Cd2Bi in P6_3/mmc, hexagonal, lattice parameters set to In2Bi values by DFT (PBE) (remark: doubtful) → near-Fermi-level density of states (DOS, window half-width ≈ 0.2 eV) 0.534 states/eV per atom
TiVO4 in I-4m2, tetragonal, initially of Imm2 symmetry by SevenNet-0 (machine-learned potential) → relative total energy (Pmc21 phase taken as zero) -4.69 meV/atom
MgIn in P-6m2, hexagonal by PBEsol+SOC → near-Fermi-level density of states (DOS, window half-width ≈ 0.2 eV) 0.444 states/eV per atom
Y3Mn13B2 in C222, orthorhombic by DFT (PBE) → heat of formation -0.04 eV/atom